First-principles data

According to r2SCAN+rVV10, isolated Ag_ad on Cu(100) (biaxial tension, ε = 1.5%) has a nearest-neighbor Cu distance at the saddle point of the minimum-barrier hop of 2.46 Å, an adatom height at the transition state of the easiest hop, relative to the clean surface's outermost atom of 2.01 Å, a q_Bader at the saddle point of the easiest hop of -0.02 e and a size of the adatom's Hirshfeld spin moment at the activated state of the easiest hop of 0.00 μ_B.